First-principles data

formula	space group	theory	result
Heusler FeCo$_2$Ge	Fm-3m	DFT (PBEsol)	N(E) within ~0.2 eV of E$_F$ 1.168 states/eV per atom; average band velocity magnitude at E$_F$ 2.081 10⁵ m/s; spin polarization near E$_F$ -67.62 %; max. atomic spin moment m$_s$ 2.742 μB
TiTa$_2$GeC$_4$	R3m	r2SCAN meta-GGA	enthalpy of formation -0.3 eV/atom